At the r2SCAN on r2SCAN+rVV10 geometries level, a polar o-phase (Pca21) HfO2 (101) film with 8 layers of metal ions and vacuum on both sides (polar axis c, at -1.5% biaxial strain, bare) (remark: not checked against measurements) shows an energy of the equally strained crystal that it was cut from relative to the bulk monoclinic (P21/c) phase without strain of 88.0 meV per cation.
At the r2SCAN+rVV10 level, a cubic ZrO2 (111) slab model (space group P-43m, 5 cation layers, no substrate) (at -4.5% biaxial strain, bare, held to its symmetry) (remark: not checked against measurements) shows an energy of the equally strained crystal that it was cut from relative to the bulk monoclinic (P21/c) phase without strain of 199.1 meV per cation.